Calculated properties

α-cristobalite SiO2(101) at a hydroxyl coverage of 4.9 nm⁻² (one OH per silanol Si), reaction Mg-O-H* + AlMe3 → Mg-O-AlMe2* + CH4 (next cycle's ligand exchange; following O-H* + MgCp2 → O-Mg(C5H5)* + CpH and then O-Mg(C5H5)* + H2O → O-Mg(OH)* + CpH; the grafted Mg is bonded to two O and one OH of the surface), lateral cell size 1.63 nm² by RPBE//r2SCAN+rVV10 (remark: r2SCAN+rVV10 missed its lab check on barriers; the reference surface relaxed to a lower form; the starting fragment isn't quite the equation's; the surface rearranged as it relaxed) → transition-state energy (relative to the separated reactants) 0.40 eV, reverse barrier (from the adsorbed products) 1.35 eV